Computed values

| compound | symmetry | case | method | result |
|---|---|---|---|---|
| InYSe3 | P3m1, trigonal | - | PBEsol on HSE06 bands with spin–orbit coupling | μn (directional avg., T = 300 K) 278.0 cm²/(V s); basal-plane electron mobility at room temperature 285.1 cm²/(V s); 300 K electron mobility along the crystallographic c-axis 264.0 cm²/(V s); 300 K hole mobility μp, avg. over crystal directions 26.36 cm²/(V s); hole mobility in the ab plane at room temperature 35.17 cm²/(V s); hole mobility parallel to c at room temperature 8.719 cm²/(V s) |
| ordered In0.2Al0.8As0.4Sb0.6 | Cm, monoclinic | ε_[010] = -2%, uniaxial | PBEsol | volume per atom 27.1 Å³/atom |